| formula | space group | system | theory | result |
|---|---|---|---|---|
| NbRuRhCu intermetallic | Pmmm, orthorhombic | - | PBEsol | lowest optical phonon at the zone centre (negative if imaginary) 141.2 cm⁻¹; electron-phonon coupling constant λ 0.414; electrons' mean free path at 300 K 4.385 nm |
| L12 TiRh3 | - | +1.5% uniaxial strain along [001] | PET-OMAD-S (machine-learned potential) | lowest optical phonon at the zone centre (negative if imaginary) 162.8 cm⁻¹ |